r2SCAN meta-GGA gives the V-Cr-Ir compound V4Cr3Ir (No. 123) a formation energy of -0.25 eV per atom.